{"formula": "CaGaIrSn", "sg": "Amm2, No. 38", "xc": "r2SCAN", "density of states at the Fermi level [per eV per atom]": 0.38}
{"formula": "B4NiY", "sg": "I4/mmm, No. 139", "xc": "r2SCAN", "density of states at the Fermi level [per eV per atom]": 0.28}
{"formula": "AgAuCaSi2", "sg": "I-4m2, No. 119", "xc": "r2SCAN", "density of states at the Fermi level [per eV per atom]": 0.26}
{"formula": "Co2ZnGa", "sg": "P4/mmm", "xc": "r2SCAN", "density of states at the Fermi level [per eV per atom]": 0.53}
{"formula": "Hf2SnY", "sg": "Cmcm, No. 63", "xc": "r2SCAN", "density of states at the Fermi level [per eV per atom]": 0.54}
{"formula": "Ni12Sn3Ti", "sg": "P4/mmm, No. 123", "xc": "r2SCAN", "density of states at the Fermi level [per eV per atom]": 0.45}
{"formula": "C2SbSc3", "sg": "P6_3/mmc, No. 194", "xc": "r2SCAN", "density of states at the Fermi level [per eV per atom]": 0.53}
{"formula": "FeRhAu2", "sg": "P4mm", "xc": "r2SCAN", "density of states at the Fermi level [per eV per atom]": 0.44}
{"formula": "Ga3IrMg3Pd2", "sg": "P-62m, No. 189", "xc": "r2SCAN", "density of states at the Fermi level [per eV per atom]": 0.31}
{"formula": "Ba3Ga2NbO9", "sg": "P-3m1, No. 164", "xc": "r2SCAN", "density of states at the Fermi level [per eV per atom]": 0.21}
{"formula": "Ga3IrSc", "sg": "Pm-3m, No. 221", "xc": "r2SCAN", "density of states at the Fermi level [per eV per atom]": 0.37}
{"formula": "FeRhZr2", "sg": "P4/mmm, No. 123", "xc": "r2SCAN", "density of states at the Fermi level [per eV per atom]": 0.62}
{"formula": "Ag3LaPd2", "sg": "P6/mmm, No. 191", "xc": "r2SCAN", "density of states at the Fermi level [per eV per atom]": 0.29}
{"formula": "Li2Pd3Al", "sg": "P-3m1", "xc": "r2SCAN", "density of states at the Fermi level [per eV per atom]": 0.16}
{"formula": "Pt3Ag7", "sg": "C2/m", "xc": "r2SCAN", "density of states at the Fermi level [per eV per atom]": 0.32}
{"formula": "As7Lu2Ni12", "sg": "P-6, No. 174", "xc": "r2SCAN", "density of states at the Fermi level [per eV per atom]": 0.52}
{"formula": "CuGa4Pt", "sg": "P4/mmm, No. 123", "xc": "r2SCAN", "density of states at the Fermi level [per eV per atom]": 0.33}
{"formula": "PPtY", "sg": "P6_3/mmc, No. 194", "xc": "r2SCAN", "density of states at the Fermi level [per eV per atom]": 0.32}
{"formula": "LaRhPd4", "sg": "Cmmm", "xc": "r2SCAN", "density of states at the Fermi level [per eV per atom]": 0.79}
{"formula": "CCa2Mo2Si2", "sg": "C2/m, No. 12", "xc": "r2SCAN", "density of states at the Fermi level [per eV per atom]": 0.43}
{"formula": "Al4Au3La2Si", "sg": "P-4m2, No. 115", "xc": "r2SCAN", "density of states at the Fermi level [per eV per atom]": 0.35}
{"formula": "FeTa4Te4", "sg": "Pbam, No. 55", "xc": "r2SCAN+rVV10", "density of states at the Fermi level [per eV per atom]": 0.25}
{"formula": "AuSeTl", "sg": "Imma, No. 74", "xc": "r2SCAN+rVV10", "density of states at the Fermi level [per eV per atom]": 0.031}
{"formula": "HfIr9Sc2", "sg": "P4/mmm, No. 123", "xc": "r2SCAN", "density of states at the Fermi level [per eV per atom]": 1.04}